Compound, Space group, System, Method, Remark, Result
Co substituting for Si at the Σ3 (112)[1-10] symmetric tilt grain boundary in fluorite CoSi2, -, 2.89 solute atoms per nm², DFT-LDA, the functionals differ on the solute's moment, moment on the Co solute atom 0.00 Bohr magnetons
amorphous SiO2 with 4.1 OH/nm², -, "reaction BuCCH → C6H9* + H* (by C-H scission, opening one of the surface's Si-O bonds; BuCCH = 1-hexyne), 1.45 nm² cell", ωB97M-V//r2SCAN+rVV10, r2SCAN+rVV10 missed its lab check on barriers; a higher saddle may lie on the way; one patch of a glass that a learned potential made; the slab has a lower form, "E_TS − E_IS, with the adsorbed state as initial state (IS) 2.46 eV; energy of the transition state with respect to the separated reactants 1.49 eV"
hydroxylated α-Al2O3(0001) termination with 15.3 μ-OH/nm², -, "surface O atom (bonded to H and 2 Al, and to Al of the adsorbate; 0.1 Å above the adsorbate-free surface's top heavy atom; one of 2 alike) beside the adsorbed product of the step O-H* + AlCl3 → O-AlCl2* + HCl, coverage 0.73 per nm²", HSE06 ΔSCF on r2SCAN+rVV10 geometries, "its lab check passed, but had no case like this; the product may have lower forms", binding energy E_b of the oxygen 1s level with respect to the vacuum level of the surface without adsorbates (calibrated to one measured line) 536.52 eV; binding energy offset of the oxygen 1s photoemission peak from the substrate's own peak 2.37 eV
HfO2 in non-crystalline form, -, "reaction Hf-O + H2O → Hf-OH + H-O of one molecule with one Hf-O bond, at one 2.21 Å bond picked as typical, with the attacked Hf bonded to 6 O, and the leaving O to 4 Hf at angles of 92°, 97° and 121° to the bond", PBE0-D3(BJ) on r2SCAN+rVV10 geometries, "barely checked against measurements; a learned potential made the glass; other bonds change too; probably about 0.2 eV too low, to judge by coupled cluster on molecules; the search is unsure in glasses with a metal", transition-state energy relative to the gas-phase molecule and pristine glass 1.50 eV; E_act with respect to the molecule's most favorable state next to the bond 0.45 eV
am-InGaZnO4, -, "Ga atom (bonded to 4 O; to 5 O without the defect; 2.86 Å from the defect) at an O vacancy holding two H (charge 0; as two H on metals; the missing O was bonded to 1 Ga and 3 Zn; nearest metals Zn at 1.7 Å, Zn at 1.9 Å, Zn at 2.5 Å, Ga at 3.1 Å and In at 3.4 Å)", HSE06 on r2SCAN geometries, such values missed their lab check; a learned potential made the glass, ⁷¹Ga quadrupole coupling constant (C_Q) -25.3 MHz
free-standing (010) slab of polar orthorhombic (Pca21) Hf0.5Zr0.5O2 with 6 cation layers, -, "polar axis c, Hf and Zr in alternate planes, with 2 NH3 taken up on each face per 27 Å² cell", r2SCAN+rVV10, not checked against measurements, "d_1,2 (cation layers numbered from the surface, mean of both surfaces) 2.282 Å; d_2,3 (cation layers numbered from the surface, mean of both surfaces) 2.700 Å; d_3,4 (cation layers numbered from the surface, mean of both surfaces) 2.329 Å"
Rh5Si3, "Pbam, no. 55", -, optB88-vdW//rev-vdW-DF2, -, formation energy -0.66 eV atom⁻¹
clean Cu(111) surface, -, "F atom (in F3Ge; bonded to Ge, and to Cu of the surface; one of 2 alike) of reacted GeF4 (split into F3Ge (on Cu) and F (on Cu)), coverage 1.14 per nm²", RPBE ΔSCF on r2SCAN+rVV10 geometries, "its lab check passed, but had no case like this; other products may be lower", "binding energy of the F 1s photoemission line (zero at the Fermi level, calibrated using one measured line) 684.05 eV"